Simulation summary

Sn3AlZn4Ba2 (P-4m2, No. 115), V_Sn^{0} center (4-fold site), 30-atom simulation cell; r2SCAN+SOC; electronic DOS in a window of about ±0.4 eV centered on the Fermi energy: 0.313 states/eV per atom
In3RuY (Pm-3m, No. 221); HSE; electronic DOS in a window of about ±0.4 eV centered on the Fermi energy: 0.336 states/eV per atom
L21 AlFeCo2, Cd_Co center, 1 of 16 replaced; GGA-PBEsol; electronic DOS in a window of about ±0.4 eV centered on the Fermi energy: 0.530 states/eV per atom; spin polarization near the Fermi level: -20.95 %; total magnetization of the cell: 38.56 μ_B; largest local spin magnetic moment μ_spin: 2.748 μ_B
In4Pd8LaSr19 (Cm, No. 8); GGA-PBEsol; electronic DOS in a window of about ±0.4 eV centered on the Fermi energy: 0.609 states/eV per atom
Sc4AsTe3 (Cmmm), Si substituting for As, 1 in 4; HSE; electronic DOS in a window of about ±0.4 eV centered on the Fermi energy: 0.416 states/eV per atom
Zn4LaMg2 (I4/mmm, No. 139); r²SCAN; electronic DOS in a window of about ±0.4 eV centered on the Fermi energy: 0.429 states/eV per atom
MoTiV2S8 (Pmm2, No. 25); r2SCAN+rVV10; electronic DOS in a window of about ±0.4 eV centered on the Fermi energy: 0.382 states/eV per atom; spin polarization near the Fermi level: 22.69 %; largest local spin magnetic moment μ_spin: 0.886 μ_B
Ti3Ir4In (P4/mmm), Hg substituting for In, 1 in 4; MS1; electronic DOS in a window of about ±0.4 eV centered on the Fermi energy: 0.513 states/eV per atom
Ge5Si3C6 (Cm, No. 8); HSE; electronic DOS in a window of about ±0.4 eV centered on the Fermi energy: 0.070 states/eV per atom
Ag3PdLa4 (P4/mmm, No. 123); DFT-LDA; electronic DOS in a window of about ±0.4 eV centered on the Fermi energy: 1.059 states/eV per atom
delafossite CoPdO2 (R-3m, No. 166), C_i^{0} center, 28-atom simulation cell; DFT-LDA; electronic DOS in a window of about ±0.4 eV centered on the Fermi energy: 0.350 states/eV per atom
Ir6Sc2B (Fm-3m, No. 225), Nb_Sc center, 1 of 8 replaced; r²SCAN; electronic DOS in a window of about ±0.4 eV centered on the Fermi energy: 0.381 states/eV per atom
V2CoNi5 (I4/mmm); BEEF-vdW; electronic DOS in a window of about ±0.4 eV centered on the Fermi energy: 1.117 states/eV per atom; spin polarization near the Fermi level: 36.59 %; largest local spin magnetic moment μ_spin: 0.610 μ_B
Al4AgPd3Y2 (C222, No. 21), Au_Pd center (4-fold site), 1 of 9 replaced; HSE; electronic DOS in a window of about ±0.4 eV centered on the Fermi energy: 0.494 states/eV per atom
LaPtCu4 (F-43m), Ga substituting for Pt, 1 in 4; GGA-PBEsol; electronic DOS in a window of about ±0.4 eV centered on the Fermi energy: 0.443 states/eV per atom
Pd3IrSc2Si4 (P-4m2, No. 115), V_Ir^{0} center, 40-atom simulation cell; r2SCAN+SOC; electronic DOS in a window of about ±0.4 eV centered on the Fermi energy: 0.420 states/eV per atom
Ga4PdSc (P21/m, No. 11), Cd_Ga center (10-fold site), 1 of 16 replaced; r²SCAN; electronic DOS in a window of about ±0.4 eV centered on the Fermi energy: 0.296 states/eV per atom
Fe4ZrCaSi4 (P4/mmm, No. 123), V_Si^{0} center (4-fold site), 40-atom simulation cell; r²SCAN (remark: doubtful: it relaxed to a cell whose proportions differ from the given one's by over 8%); electronic DOS in a window of about ±0.4 eV centered on the Fermi energy: 0.506 states/eV per atom; spin polarization near the Fermi level: -17.73 %; total magnetization of the cell: 39.15 μ_B; largest local spin magnetic moment μ_spin: 2.717 μ_B
Sc5Co2As (Fmmm), Pb substituting for As, 1 in 4; r2SCAN+SOC; electronic DOS in a window of about ±0.4 eV centered on the Fermi energy: 0.941 states/eV per atom
AlRu4Sc2Mg (P4/mmm, No. 123), V_Al^{0} center, 32-atom simulation cell; r²SCAN; electronic DOS in a window of about ±0.4 eV centered on the Fermi energy: 0.738 states/eV per atom
Ag6Ba2As5 (I4/mmm, No. 139), V_Ba^{0} center, 26-atom simulation cell; optB88-vdW; electronic DOS in a window of about ±0.4 eV centered on the Fermi energy: 0.299 states/eV per atom
A15 Mo3Ge, molybdenum-site vanadium, 1 of 24 replaced; GGA-PBEsol; electronic DOS in a window of about ±0.4 eV centered on the Fermi energy: 0.504 states/eV per atom
CuRuO4 (Pnc2, No. 30); HISS; electronic DOS in a window of about ±0.4 eV centered on the Fermi energy: 0.323 states/eV per atom
TaZr2S6, free-standing 2D crystal; WC (remark: doubtful); electronic DOS in a window of about ±0.4 eV centered on the Fermi energy: 0.417 states/eV per atom